{"formula": "B2 AgSc", "sg": "Pm-3m", "case": "r2SCAN-relaxed structure", "xc": "r2SCAN", "ρ₀λ product (constant mean free path approximation) [×10⁻¹⁶ Ω m²]": 9.86}
{"formula": "thermal ALD of TiSi2 on Si-terminated C54-TiSi2(111) from Ti(N(CH3)2)3Cp, then SiH3CH3", "case": "doses: 10 Pa for 2 s then 100 Pa for 10 s, with 5 s purges", "xc": "a mean-field microkinetic model on r²SCAN+rVV10//rev-vdW-DF2 (worse than guessing on published processes)", "remark": "this model missed its lab check; the model has no sink for the precursor's carbon, so any that stays limits growth; saturation is unsure, as dense layers rebuild the surface; no growth of TiSi2, with solid SiC favoured; that may be false, as this functional puts deposition too far uphill", "net growth per cycle (GPC) of Si at 100 °C [atoms/nm²]": 0.00, "net growth per cycle (GPC) of Ti at 100 °C [atoms/nm²]": 0.00, "net growth per cycle (GPC) of Si at 300 °C [atoms/nm²]": 0.00, "net growth per cycle (GPC) of Ti at 300 °C [atoms/nm²]": 0.00, "net growth per cycle (GPC) of Si at 400 °C [atoms/nm²]": 0.00, "net growth per cycle (GPC) of Ti at 400 °C [atoms/nm²]": 0.00}
{"formula": "AuLa2P2O", "sg": "C2/m", "case": "structure optimized with r2SCAN, axes chosen so that a > c > b", "xc": "r²SCAN + Boltzmann transport with a constant mean free path", "remark": "not checked against measurements; its Fermi surface is small, so slight doping could change this greatly; it has a gap, or nearly one, in some functional, so may be no metal", "transverse Lorentz-force magnetoresistance Δρ/ρ (mean over three axes, B × MFP = 100 T nm) [%]": 5.0, "transverse Lorentz-force magnetoresistance Δρ/ρ (mean over three axes, B × MFP = 1000 T nm) [%]": 250, "relative resistivity change from orbital motion in a longitudinal magnetic field, averaged over three axes at Bℓ = 100 T nm [%]": 0.51, "relative resistivity change from orbital motion in a longitudinal magnetic field, averaged over three axes at Bℓ = 1000 T nm [%]": 3.4}
{"formula": "CH2C(O)CHC(C)O(ads) → CH2C(O)CC(C)O(ads) + H(ads) on the Mo(321) surface", "xc": "harmonic transition-state theory on RPBE//rev-vdW-DF2", "log₁₀ of the forward rate constant kf (s⁻¹) at 200 °C": 1.2, "log₁₀ of the forward rate constant kf (s⁻¹) at 300 °C": 3.3, "log₁₀ of the forward rate constant kf (s⁻¹) at 400 °C": 4.8, "300 °C reverse rate constant per site at unit coverages, log10(k/s⁻¹)": 3.1}
{"formula": "electron-induced dipolar dissociation (DD) of an isolated Zn(NCO) molecule into Zn⁺ and [NCO]⁻", "xc": "B2GP-PLYP-D3(BJ)//ωB97X-D3(BJ)", "remark": "not checked against measurements", "thermodynamic energy threshold E_thr at 0 K [eV]": 7.76}
{"formula": "complexation of aqueous TaO(OH)3(H2O)2 by C3H6O3 to form Ta(C3H4O3)(OH)3(H2O) plus 2 H2O", "case": "ligand, in any protonation state: L-lactate", "xc": "ωB97M-V/SMD//B3LYP-D4 with 12 explicit outer waters", "remark": "not checked against measurements, and ωB97M-V/SMD's mean absolute error on binding constants is 1.8 log units", "log K at 25 °C": 7.8, "standard Gibbs energy of reaction (ΔrG°) at 25 °C [kJ mol⁻¹]": -44.4}
{"formula": "gaseous CoH(CO)3", "case": "name: tricarbonylhydridocobalt", "xc": "ωB97X-D3(BJ)", "zero-point vibrational energy (ZPVE) [eV]": 0.871, "smallest harmonic wavenumber [cm^-1]": 26, "max. harmonic vib. freq. [cm^-1]": 2223}
{"formula": "hydroxyl-covered monoclinic HfO2(-111) with OH densities of 2.3 nm⁻² (terminal) and 2.3 nm⁻² (bridging)", "case": "C atom (bonded to O and 2 C, and to O of the surface) of intact adsorbed acetylacetone (enol), 0.76 nm⁻² coverage", "xc": "r²SCAN on r²SCAN+rVV10 geometries", "remark": "at best metastable, as a reacted form is lower; a bond of the surface opens", "Q_Bader of C (ground state) [e]": 1.00, "atoms-in-molecules (AIM) charge on C with the core vacancy present and its charge counted [e]": -0.08, "increase in the adsorbate's Bader electron population with the core hole (an overestimate of the charge transfer)": 0.67}
{"formula": "β-Si3N4(0001) with 6.0 Si-H and 6.0 NH per nm²", "case": "surface N atom (bonded to 3 Si; 1.6 Å below the surface's top heavy atom; one of 12 alike)", "xc": "PBEsol ΔSCF on r²SCAN+rVV10 geometries", "remark": "its lab check passed, but had no case like this", "N 1s core-electron binding energy (CEBE) relative to vacuum after calibration to a single measured line [eV]": 401.63}
{"formula": "PF3/Rh(111)", "xc": "RPBE//rev-vdW-DF2", "remark": "the same calculation in rev-vdW-DF2 missed its lab check", "adsorption energy (negative values indicate binding) [eV]": -1.20, "ΔE_form with HF, PH3 and H2 gases as the energy reference [eV]": -2.21}
{"formula": "reaction Ir(EtCp)(cod)* → Ir(cod)* + (EtCp)* on Si-terminated IrSi(011) (axes b < a < c)", "case": "cod: 1,5-cyclooctadiene", "xc": "harmonic transition-state theory on RPBE//rev-vdW-DF2", "remark": "the barrier may be far too high, as the path may not begin at the reactant's lowest pose; DFT didn't follow the whole path", "300 °C reverse rate constant per site at unit coverages, log10(k/s⁻¹)": -16.9, "log10 of the fraction of gas-phase collisions with the surface that lead to reaction at 300 °C": -24.9}
{"formula": "beta-Ga2O3", "sg": "C2/m", "case": "Mn on Ga's site, charge +1, spin 3/2, on the Ga site with 6 O at a mean 2.00 Å, about Cs symmetry, nucleus: Ga with 6 O at 1.92 to 2.13 Å, 3.06 Å from the atom with the most spin, mean of 2 alike", "xc": "PBEsol on HSE06 geometries", "⁶⁹Ga nuclear quadrupole coupling eQV_zz/h [MHz]": 15.1, "spin density integrated over the atom's Voronoi cell [electrons]": 0.007}
{"formula": "ZnGaInO4", "sg": "P2/m", "case": "(N_O + N_O) complex, Ga and Zn ordered in rows, charge +3, spin 1/2, on the O site with 2 Ga and 2 Zn at a mean 1.99 Å and the O site with 1 Ga and 3 In at a mean 2.15 Å, about Cs symmetry, nucleus: N with 1 N at 1.18 Å and 1 In at 2.35 Å, part of the defect and with the most spin", "xc": "HSE06", "¹⁴N A-tensor eigenvalue of smallest magnitude [MHz]": -15.7, "¹⁴N A-tensor eigenvalue of intermediate magnitude [MHz]": -18.0, "¹⁴N hyperfine A-tensor eigenvalue with the largest absolute value [MHz]": 65.8, "core contribution to A_iso(¹⁴N) [MHz]": -27.9}
{"formula": "Ge-alloyed polar Pca2₁ ZrO2 with Ge on 6.25% of cation sites", "case": "(001) film, -2% biaxial strain, Zr30Ge2O64 SQS cell, homogeneous polarization switching via the tetragonal phase", "xc": "HSE06 on r²SCAN+rVV10 geometries", "remark": "not checked against measurements", "energy barrier to polarisation reversal, ΔEb [meV per formula unit]": 23.9}
{"formula": "an isolated pair of neutral Te and Hf atoms", "case": "lowest electronic state found", "xc": "scalar-relativistic r²SCAN", "E_HOMO at R = 0.4 Å [eV]": -3.29, "E_HOMO at R = 0.45 Å [eV]": -4.13, "E_HOMO at R = 0.5 Å [eV]": -4.26, "E_HOMO at R = 0.6 Å [eV]": -5.60, "E_HOMO at R = 0.7 Å [eV]": -5.53, "E_HOMO at R = 0.8 Å [eV]": -5.51}
{"formula": "gaseous LuMe3", "case": "name: trimethyllutetium", "xc": "binary-encounter-Bethe (BEB) theory on Hartree-Fock orbitals with an ωB97M-V threshold", "remark": "not checked against measurements; Hartree-Fock's electronic state may differ from DFT's", "peak value of the total electron ionisation cross-section Q_ion [Å²]": 14.2, "E(σ_max) for electron-impact ionization [eV]": 70}